Calculated properties

Within LDA (VWN), N₂TaV [P3m1, #156] is found to have a computed energy band gap of 0.00 eV. BaO₉Sn₃Sr₂ [P3̄m1, #164] was studied in DFT-HSE06, where its computed energy band gap equals 2.46 eV.